First-principles data

Within r2SCAN+U, NiPdF6 (R-3) is found to have an effective mass of electrons of 3.90 m₀.

C13H6CrO5 (P-1) was studied in r2SCAN+rVV10, where its effective mass of electrons equals 5.60 m₀.

Within r2SCAN+U, ZnNiGeO4 (Cmcm) is found to have an effective mass of electrons of 0.30 m₀.

Within r2SCAN+U, SrAg2MnV2O8 (C2/c) is found to have an effective mass of electrons of 1.20 m₀.

SrGaUO5 (C2/c) was studied in r2SCAN+U, where its effective mass of electrons equals 3.90 m₀.

Fe4Nb2O9 (Cc) was studied in r2SCAN+U, where its effective mass of electrons equals 3.70 m₀.

SrCu2F8 (I422) was studied in r2SCAN, where its effective mass of electrons equals 7.20 m₀.

Na2ZnSn2S6 (Fdd2) was studied in r2SCAN+rVV10, where its effective mass of electrons equals 0.32 m₀.

Within r2SCAN, Li4Tm3YSe8 (R-3m) is found to have an effective mass of electrons of 0.48 m₀.

Within r2SCAN+U, Fe3Cm(BO3)4 (R32) is found to have an effective mass of electrons of 40.00 m₀.

Within r2SCAN+rVV10, C8H6CdClN3O3S (P2_1) is found to have an effective mass of electrons of 18.00 m₀.

CuMn3Cl8 (C2/m) was studied in r2SCAN+U+rVV10, where its effective mass of electrons equals 3.10 m₀.

C12H14N4 (P-1) was studied in r2SCAN+rVV10, where its effective mass of electrons equals 1.90 m₀.

Within r2SCAN+rVV10, RaSeCl (Immm) is found to have an effective mass of electrons of 0.40 m₀.

KAg2YBr6 (R3) was studied in r2SCAN+rVV10, where its effective mass of electrons equals 0.38 m₀.

MgCrO(PO4) (C2/c) was studied in r2SCAN+U, where its effective mass of electrons equals 3.10 m₀.